tetragonal ordered CdS0.25Se0.5Te0.25 (P-4m2, tetragonal), at 6 GPa by Stillinger-Weber (force field) (remark: without LO-TO splitting) → highest optical phonon frequency at Γ 394 cm^-1